Simulation summary

r2SCAN predicts that the (10-10) surface of La3FeInS7 (space group P63) (ending in S over S and La) has an E_vac − E_HOMO of the slab of 4.86 eV and an isotropic part of the surface stress tensor (positive for tension) of 1.3 N/m.
r2SCAN+U gives the (10-14) surface of huanghoite (BaCe(CO3)2F) (O-terminated, with 2 O (out of CO2), a half layer of C, C (out of CO2), 2 O, F and O beneath) an E_vac − E_HOMO of the slab of 5.11 eV and an isotropic part of the surface stress tensor (positive for tension) of 0.6 N/m.